Task: estimate the r2SCAN+rVV10 result for Zn2SbBF4 (#19).
Answer: computed Kane parameter E_p for the transition across the lowest direct bandgap 0.00 eV

Q: What does r2SCAN give for LuGaSeS (R3m)?
A: The computed Kane parameter E_p for the transition across the lowest direct bandgap is 1.18 eV.

Q: What does r2SCAN give for SrZn3ZrN4 (#84)?
A: The computed Kane parameter E_p for the transition across the lowest direct bandgap is 0.00 eV.

Task: estimate the r2SCAN+rVV10 result for Cd2SeBr2 (#166).
Answer: computed Kane parameter E_p for the transition across the lowest direct bandgap 3.14 eV and computed offset of the absorption edge above E_g 0.36 eV

Q: What does r2SCAN+rVV10 give for Mg3SnI6Cl2 (#164)?
A: The computed Kane parameter E_p for the transition across the lowest direct bandgap is 2.04 eV.

Q: What does r2SCAN give for 2H-MoS2 (P63/mmc)?
A: The computed Kane parameter E_p for the transition across the lowest direct bandgap is 2.80 eV.

Task: estimate the r2SCAN result for PdIBr (#14) (gap: HSE06, wavelength: 589, thickness: 500).
Answer: computed Kane parameter E_p for the transition across the lowest direct bandgap 0.67 eV

Task: estimate the r2SCAN+rVV10 result for Ba3B2Se6 (R-3c).
Answer: computed Kane parameter E_p for the transition across the lowest direct bandgap 0.00 eV

Q: What does r2SCAN+rVV10 give for GeAs2Te4 (#166)?
A: The computed Kane parameter E_p for the transition across the lowest direct bandgap is 2.08 eV and the computed offset of the absorption edge above E_g is 0.23 eV.

Task: estimate the r2SCAN result for KNa2Au3H9 (#139).
Answer: computed Kane parameter E_p for the transition across the lowest direct bandgap 4.93 eV

Task: estimate the r2SCAN+rVV10 result for Hg3SnF6 (R-3).
Answer: computed Kane parameter E_p for the transition across the lowest direct bandgap 3.99 eV

Q: What does r2SCAN give for Mg2BeP2 (P3m1)?
A: The computed Kane parameter E_p for the transition across the lowest direct bandgap is 0.05 eV.

Task: estimate the r2SCAN+rVV10 result for Mo3Se2S4 (#63).
Answer: computed Kane parameter E_p for the transition across the lowest direct bandgap 0.01 eV

Task: estimate the r2SCAN+rVV10 result for SrNb2WSe6 (#189).
Answer: computed Kane parameter E_p for the transition across the lowest direct bandgap 2.89 eV and computed offset of the absorption edge above E_g 0.13 eV

Q: What does r2SCAN give for Na3Hg6Sn4F23 (#1) (gap: G0W0, wavelength: 589, thickness: 500)?
A: The computed Kane parameter E_p for the transition across the lowest direct bandgap is 1.83 eV.

Task: estimate the r2SCAN+rVV10 result for AgAlSe2 (#115).
Answer: computed Kane parameter E_p for the transition across the lowest direct bandgap 3.90 eV and computed offset of the absorption edge above E_g 0.10 eV

Q: What does r2SCAN give for cubic K2SiH6 (Fm-3m)?
A: The computed Kane parameter E_p for the transition across the lowest direct bandgap is 0.00 eV and the computed offset of the absorption edge above E_g is 1.40 eV.

Task: estimate the r2SCAN result for NaCa3SnSb (#31) (gap: G0W0, wavelength: 700, thickness: 500).
Answer: computed Kane parameter E_p for the transition across the lowest direct bandgap 1.90 eV

Q: What does r2SCAN+rVV10 give for CsLiBe2Cl6 (#1) (gap: G0W0, wavelength: 157, thickness: 500)?
A: The computed Kane parameter E_p for the transition across the lowest direct bandgap is 0.03 eV.

Task: estimate the r2SCAN result for ScGaP2 (#160).
Answer: computed Kane parameter E_p for the transition across the lowest direct bandgap 0.01 eV

Q: What does r2SCAN+rVV10 give for LaSi2P6 (#36)?
A: The computed Kane parameter E_p for the transition across the lowest direct bandgap is 0.17 eV.

Task: estimate the r2SCAN result for Rb6Hg3Ge4O12 (#1).
Answer: computed Kane parameter E_p for the transition across the lowest direct bandgap 1.12 eV

Q: What does r2SCAN give for Ta2Ni3S8 (#55)?
A: The computed Kane parameter E_p for the transition across the lowest direct bandgap is 0.85 eV.

Q: What does r2SCAN give for BaTeI (#12) (gap: HSE06, wavelength: 589, thickness: 500)?
A: The computed Kane parameter E_p for the transition across the lowest direct bandgap is 0.15 eV.